Crystal & Space group & Functional & Result \\
\hline
Rh$_7$Ni$_2$ & P$\bar{3}$1m, #162 & r2SCAN+rVV10 & density of states within about 0.2 eV of the Fermi level 1.290 states/eV per atom; spin polarisation near the Fermi level 6.40 %; largest spin moment on one atom 0.914 μB \\
Ca$_2$MgAg$_4$Ga$_3$ & P$\bar{4}$m2, #115 & HSE06 & density of states within about 0.2 eV of the Fermi level 0.378 states/eV per atom \\